Computed values

Task: estimate the rMS-RPBEl result for Pb2STe [R-3m].
Answer: volume per atom 30.7 Å3/atom

Q: What does GGA-PBEsol give for antiperovskite Co₃ZnN?
A: The volume per atom is 10.0 Å3/atom.

Q: What does MACE-MPA-0 (machine-learned potential) give for HgK₂SiS₃Se [Cm]?
A: The volume per atom is 28.0 Å3/atom.

Q: What does GGA-PBEsol give for CrMo₂W [P4mm]?
A: The volume per atom is 14.4 Å3/atom.